Compound & Space group & Theory & Result \\
\hline
CaGeK2S4Sn & No. 8 & r²SCAN & electron effective mass m* 0.45 m₀ \\
NaSe2Tl & No. 187 & LDA & cell volume per atom 26.2 Å³ per atom \\